{"compound": "BaAgP", "space_group": "#109", "method": "r2SCAN+rVV10", "energy above hull [meV/atom]": 36, "cohesive energy [eV/atom]": 3.84, "density [g/cm³]": 5.96}